DFT results

Q: What does r2SCAN meta-GGA give for Ba1 Pt1 (space group #194)?
A: The mean Bader basin volume V_Bader of Ba is 28.4 Å^3 and the mean Bader basin volume V_Bader of Pt is 32.6 Å^3.

Q: What does r2SCAN meta-GGA give for RhZn3 (space group P63/mmc)?
A: The volume is 13 A^3/atom.

Q: What does r2SCAN meta-GGA give for B6 Ti1 V2 (space group #191)?
A: The Ti 3d projected DOS at the Fermi level (states/eV per Ti atom) is 0.44, the V 3d projected DOS at the Fermi level (states/eV per V atom) is 1.02 and the B 2p projected DOS at the Fermi level (states/eV per B atom) is 0.054.

Q: What does r2SCAN meta-GGA give for Nb1 Ni12 Ti3 (space group #123)?
A: The worst-axis resistivity scaling figure of merit ρ0 × λ is 35.7 ×10⁻¹⁶ Ω m².

Task: estimate the r²SCAN+rVV10 result for Cs6 Pd1 Sb2 (space group #166).
Answer: wavelength of the dip in R(λ) 620 nm and reflectance at the dip 24 %

Q: What does r2SCAN meta-GGA give for Ag1 Ca2 La1 (space group #99)?
A: The mean net atomic charge of Ca from Bader analysis is 0.80 e, the mean net atomic charge of La from Bader analysis is 0.19 e and the mean net atomic charge of Ag from Bader analysis is -1.79 e.

Q: What does r²SCAN+rVV10 give for As3 F1 Sr5 (space group #140)?
A: The B0 is 43 GPa.

Q: What does r2SCAN meta-GGA give for Ir-193 Mossbauer data on Ir1 Pt3 V12 (space group #47)?
A: The Ir Mössbauer isomer shift with respect to iridium metal is 2.38 mm/s.

Task: estimate the r2SCAN meta-GGA result for Ba1 Fe1 P2 Ru1 (space group #119).
Answer: B0 81 GPa

Q: What does r²SCAN+rVV10 give for Ba2 Np3 Se8 (space group #12)?
A: The formation enthalpy is -1.8 eV atom⁻¹.

Q: What does r2SCAN meta-GGA give for Yb(BH4)2 (space group P42/m)?
A: The valence-band separation Ev1 − Ev2 is 0.00 eV.

Task: estimate the r²SCAN+U shifted to the HSE06 gap result for Cs3Fe2F9 (space group P63/mmc).
Answer: long-wavelength index of refraction 1.53, ion-clamped dielectric constant 2.34, real part of the complex refractive index at 589 nm 1.54, long-wavelength Δn 0.014, birefringence Δn at 589 nm 0.016 and Abbe value 57